Calculations on Cl4 Pd1 Pt1 S4 (P1̄, triclinic) with PET-OMAD-S+D3(BJ) (machine-learned potential) yield a K0 of 41 GPa.
Calculations on C4 Hf1 Mo1 Nb2 (P2/m, monoclinic) with GGA-PBEsol yield an electronic DOS in a window of about ±0.2 eV centered on the Fermi energy of 0.340 states/eV per atom, a GH of 212.2 GPa, a Young's modulus E in the Hill approximation of 518.6 GPa, a Poisson's ratio (Voigt–Reuss–Hill average) of 0.222, a longitudinal wave velocity of the polycrystalline aggregate of 7.882 km s⁻¹ and a transverse elastic wave velocity in the polycrystal of 4.712 km s⁻¹.
Calculations on Cl1 H3 O1 (R3m, rhombohedral) with HSE06+D3 yield a calculated direct gap Eg,dir of 6.854 eV.
With MACE-MPA-0 (machine-learned potential), we obtain for Hg2 Mg1 Te4 Zn1 (Pmm2, orthorhombic) (remark: without LO-TO splitting) a highest Γ-point phonon frequency of 225 cm-1.
With r²SCAN, we obtain for In3GaSbAs3 (Amm2) (+3.6% biaxial strain in the (100) plane) a lowest optical phonon frequency at Γ (imaginary shown as negative) of 46.54 cm-1.
Calculations on Al1 As1 P4 Sb4 (I4̄m2, tetragonal) with r²SCAN yield a V/N of 26.8 Å3/atom.
Calculations on Pt3 Sr1 Zn2 (P6/mmm, hexagonal) with r²SCAN yield a V/N of 18.1 Å3/atom.
Calculations on NbW4 (I4/mmm) with GGA-PBEsol yield an elastic stiffness coefficient c33 of 493.6 GPa, an elastic stiffness coefficient c44 of 124.9 GPa, an isotropically averaged Drude plasma energy of 6.224 eV, an intraband plasma frequency ωp (E ∥ ab) of 6.393 eV, a ħω_p,c of 5.872 eV and a product of resistivity and electron mean free path, averaged over directions of 11.61 10⁻¹⁶ Ω m².
Calculations on C3 N3 Nb1 Ti5 (P4mm, tetragonal) with GFN1-xTB (tight binding) yield a V/N of 9.0 Å3/atom.
With r²SCAN, we obtain for C5 Si3 Ti2 (P3m1, trigonal) a lowest optical phonon frequency at Γ (imaginary shown as negative) of 94.40 cm-1, an orientation-averaged phonon thermal conductivity at 300 K of 88.04 W/m·K, a lattice contribution to the thermal conductivity normal to the c axis at 300 K of 118.0 W/m·K and a κl,avg (300 K, no isotope scattering) of 97.17 W/m·K.
With PBE0, we obtain for AgTlTe (Pnma) a calculated direct gap Eg,dir of 1.766 eV.
With GGA-PBEsol, we obtain for Co2 Cu2 La1 Ni1 (Cccm, orthorhombic) a magnetic moment of 0.36 Bohr magnetons per atom.